Calculated properties

Compound  Space group  Theory  Height above the crystal of the lowest other structure that a search finds, as a learned potential, and not DFT, relaxes both [meV per atom]
Sm₅CuBi₃  P6₃/mcm  a learned potential  0.0
KNd₂NiO₅  Immm  a learned potential  4
Mn₄NCl₅  P31m  a learned potential  -29
Na₂MnP  P4/nmm  a learned potential  68
Y3AlO6  Cmc21  a learned potential  47